Calculated properties

Li2Hf(CN2)3 in R-3c; r2SCANh; net moment: 0.00 μB/atom
Cs2Zn5As4 in Cmcm; r2SCAN; net moment: 0.00 μB/atom
RaGe4O9 in P-6c2; HSE06; net moment: 0.00 μB/atom
iron(III) titanate in C2/c; r2SCAN+U; net moment: 0.00 μB/atom
Sb6Te13 in P-3m1; rev-vdW-DF2; net moment: 0.00 μB/atom
YbCuO2 in R-3m; r2SCAN+U (remark: the magnetic order is undecided); net moment: 0.25 μB/atom
rocksalt zirconium(III) nitride; r2SCAN; net moment: 0.00 μB/atom
Ba4PbBi2SnO12 in R3; r2SCAN; net moment: 0.00 μB/atom
Cu2ZnGeO4 in P2/m; r2SCAN; net moment: 0.00 μB/atom
Pb4Cu2Se3S2 in C2/m; r2SCAN; net moment: 0.00 μB/atom
ScAl2N3 in Cmc21; r2SCAN; net moment: 0.00 μB/atom
LiAlAs2 in P-421m; r2SCANh; net moment: 0.00 μB/atom